First-principles data

Within rev-vdW-DF2, the band of the torsion of OH bonded to Si (one mode per cell) at the reacting site after the step O-H* + SiMe3(OMe) → O-SiMe2(OMe)* + CH4 on α-cristobalite SiO2(101) with 4.9 single silanols per nm² (1.6 nm² cell) (remark: such values missed their lab check in r2SCAN+rVV10; the product may have lower forms; less sure, as it couples to atoms that were held) is found to have a harmonic frequency of 625 cm-1.